DFT-LDA predicts that Ca4OF6 [P4_2/nmc] has a calculated bandgap of 4.8 eV.